Computed values

The (110) surface of RhPtGe [F-43m] (6.1 Å film) was studied in r²SCAN+SOC, where its E_vac − E_F equals 5.15 eV. Within r²SCAN+SOC, the (110) surface of B2 VRu [Pm-3m] (12.6 Å film) is found to have a DOS near E_F (about ±0.2 eV) of 1.273 states/eV per atom. Within DFT (LDA), a C substitutional on P (site 4 of 5) in trigonal GaIn₅P₅As [P3m1] (1 of 20 replaced) (remark: doubtful: it includes the strain energy of another functional's geometry) is found to have an energy of substitution of 3.07 eV. Within DFT-r2SCAN, tetragonal Ga₃V₅ [I-4m2] is found to have a DOS near E_F (about ±0.4 eV) of 0.664 states/eV per atom. Within DFT-r2SCAN, a (11-20)-oriented surface of trigonal Co₃RhRu₂ [P3m1] (thickness t = 3.9 Å) (remark: doubtful) is found to have an E_vac − E_F of 4.41 eV. Within DFT-HSE06, a slab model of the (001) surface of Al₈RhIr₂ (ca. 11 Å thick, in the ordered crystal's own setting) is found to have a computed energy gap of 0.00 eV. A Co substitutional on Si in chalcopyrite ZnSiAs₂ [I-42d] (1 of 10 replaced) was studied in TASK, where its net μ_spin per cell equals 3.005 Bohr magnetons and its largest atomic spin magnetic moment equals 2.251 Bohr magnetons. monoclinic NiK₄O₄ [C2/m] was studied in DFT-HSE06, where its ρ equals 2.853 g cm⁻³, its mean NN distance equals 2.185 Å, its lattice parameter along the a axis equals 8.933 Å, its cell length b equals 6.247 Å, its c-axis lattice parameter equals 6.045 Å and its conventional unit-cell parameter β equals 105.6 deg.